Simulation summary

r²SCAN + spin-orbit coupling predicts that electrons in BaPtS2 (Cmcm) (remark: The undoped crystal's own electrons and holes change the coefficient by 10 μV/K or more up to 10¹⁸ per cm³ at 300 K, up to 10²⁰ at 600 K and up to 10²⁰ at 900 K, and the second set's often at heavier doping and lower temperature too. Those values hang on the gap, and on giving electrons and holes the same relaxation time. r2SCAN usually makes a gap too narrow. HSE06 gives these bands a gap of 0.92 eV) has a maximum power factor per unit relaxation time (PF/τ) at 300 K of 24 ×10¹⁰ W/(m K² s), a maximum power factor per unit relaxation time (PF/τ) at 600 K of 51 ×10¹⁰ W/(m K² s) and a maximum power factor per unit relaxation time (PF/τ) at 900 K of 66 ×10¹⁰ W/(m K² s).
r²SCAN + spin-orbit coupling predicts that holes in NaHSO4 (P21/c) (remark: The holes are so heavy that they may hop rather than move in bands, which the calculation assumes) has a maximum power factor per unit relaxation time (PF/τ) at 300 K of 6.2 ×10¹⁰ W/(m K² s), a maximum power factor per unit relaxation time (PF/τ) at 600 K of 4.5 ×10¹⁰ W/(m K² s) and a maximum power factor per unit relaxation time (PF/τ) at 900 K of 3.4 ×10¹⁰ W/(m K² s).
HSE06 + spin-orbit coupling gives electrons in Bi4As2S3 (P-3m1) a maximum power factor per unit relaxation time (PF/τ) at 300 K of 2.9 ×10¹⁰ W/(m K² s), a maximum power factor per unit relaxation time (PF/τ) at 600 K of 6.0 ×10¹⁰ W/(m K² s) and a maximum power factor per unit relaxation time (PF/τ) at 900 K of 17 ×10¹⁰ W/(m K² s).
r²SCAN + spin-orbit coupling predicts that electrons in K2NiF4-type Rb2MgF4 (I4/mmm) has a maximum power factor per unit relaxation time (PF/τ) at 300 K of 3.0 ×10¹⁰ W/(m K² s), a maximum power factor per unit relaxation time (PF/τ) at 600 K of 8.2 ×10¹⁰ W/(m K² s) and a maximum power factor per unit relaxation time (PF/τ) at 900 K of 15 ×10¹⁰ W/(m K² s).